compound	space group	theory	result
Mo₄Rh₅Zn	P4/mmm	r2SCAN	11 component of the elastic stiffness tensor in Voigt notation 513 GPa; 12 component of the elastic stiffness tensor in Voigt notation 106 GPa; 13 component of the elastic stiffness tensor in Voigt notation 187 GPa; 33 component of the elastic stiffness tensor in Voigt notation 399 GPa; 44 component of the elastic stiffness tensor in Voigt notation 167 GPa; 66 component of the elastic stiffness tensor in Voigt notation 80.4 GPa
NiPdO	P4/mmm	r2SCAN	11 component of the elastic stiffness tensor in Voigt notation 288 GPa; 12 component of the elastic stiffness tensor in Voigt notation 150 GPa; 13 component of the elastic stiffness tensor in Voigt notation 87.2 GPa; 33 component of the elastic stiffness tensor in Voigt notation 297 GPa; 44 component of the elastic stiffness tensor in Voigt notation 12.7 GPa; 66 component of the elastic stiffness tensor in Voigt notation 51.4 GPa
C₉Fe₄Y₇	C2/m	r2SCAN	11 component of the elastic stiffness tensor in Voigt notation 260 GPa; 12 component of the elastic stiffness tensor in Voigt notation 54.2 GPa; 13 component of the elastic stiffness tensor in Voigt notation 71.1 GPa; 22 component of the elastic stiffness tensor in Voigt notation 264 GPa; 23 component of the elastic stiffness tensor in Voigt notation 36.0 GPa; 33 component of the elastic stiffness tensor in Voigt notation 214 GPa
BaCuO₅Pr₂	P4/mbm	r2SCAN	11 component of the elastic stiffness tensor in Voigt notation 213 GPa; 12 component of the elastic stiffness tensor in Voigt notation 98.1 GPa; 13 component of the elastic stiffness tensor in Voigt notation 74.7 GPa; 33 component of the elastic stiffness tensor in Voigt notation 260 GPa; 44 component of the elastic stiffness tensor in Voigt notation 49.7 GPa; 66 component of the elastic stiffness tensor in Voigt notation 78.7 GPa
P₃Sr₂	P2₁/c	r²SCAN+rVV10	44 component of the elastic stiffness tensor in Voigt notation 24.5 GPa; 55 component of the elastic stiffness tensor in Voigt notation 25.9 GPa; 66 component of the elastic stiffness tensor in Voigt notation 40.1 GPa; 15 component of the elastic stiffness tensor in Voigt notation 1.9 GPa; 25 component of the elastic stiffness tensor in Voigt notation 1.5 GPa; 35 component of the elastic stiffness tensor in Voigt notation -0.3 GPa
Sn2P	Cmcm	r2SCAN	44 component of the elastic stiffness tensor in Voigt notation 22.6 GPa; 55 component of the elastic stiffness tensor in Voigt notation 21.6 GPa; 66 component of the elastic stiffness tensor in Voigt notation 44.4 GPa
Br₄K₂RbTl	P2/m	r²SCAN+rVV10	11 component of the elastic stiffness tensor in Voigt notation 28.5 GPa; 12 component of the elastic stiffness tensor in Voigt notation 9.9 GPa; 13 component of the elastic stiffness tensor in Voigt notation 15.8 GPa; 22 component of the elastic stiffness tensor in Voigt notation 28.5 GPa; 23 component of the elastic stiffness tensor in Voigt notation 15.7 GPa; 33 component of the elastic stiffness tensor in Voigt notation 24.1 GPa
Al₃Mg₇	C2/m	r2SCAN	44 component of the elastic stiffness tensor in Voigt notation 33.9 GPa; 55 component of the elastic stiffness tensor in Voigt notation 29.0 GPa; 66 component of the elastic stiffness tensor in Voigt notation 32.3 GPa; 15 component of the elastic stiffness tensor in Voigt notation -0.7 GPa; 25 component of the elastic stiffness tensor in Voigt notation 1.7 GPa; 35 component of the elastic stiffness tensor in Voigt notation 0.6 GPa
IrSe₄Sn	C2/m	r²SCAN+rVV10	44 component of the elastic stiffness tensor in Voigt notation 39.1 GPa; 55 component of the elastic stiffness tensor in Voigt notation 13.1 GPa; 66 component of the elastic stiffness tensor in Voigt notation 9.3 GPa; 15 component of the elastic stiffness tensor in Voigt notation 2.3 GPa; 25 component of the elastic stiffness tensor in Voigt notation -7.2 GPa; 35 component of the elastic stiffness tensor in Voigt notation -17.0 GPa
Ba8Ge2Si	C2/m	r2SCAN	11 component of the elastic stiffness tensor in Voigt notation 28.7 GPa; 12 component of the elastic stiffness tensor in Voigt notation 14.8 GPa; 13 component of the elastic stiffness tensor in Voigt notation 10.1 GPa; 22 component of the elastic stiffness tensor in Voigt notation 33.6 GPa; 23 component of the elastic stiffness tensor in Voigt notation 9.8 GPa; 33 component of the elastic stiffness tensor in Voigt notation 26.1 GPa
La₂NiZn	P2₁/m	r2SCAN	46 component of the elastic stiffness tensor in Voigt notation 1.0 GPa
Ca₂O₆SbSr	P1	r2SCAN	24 component of the elastic stiffness tensor in Voigt notation -1.2 GPa; 25 component of the elastic stiffness tensor in Voigt notation -4.8 GPa; 26 component of the elastic stiffness tensor in Voigt notation 10.0 GPa; 34 component of the elastic stiffness tensor in Voigt notation 0.1 GPa; 35 component of the elastic stiffness tensor in Voigt notation 9.9 GPa; 36 component of the elastic stiffness tensor in Voigt notation -6.1 GPa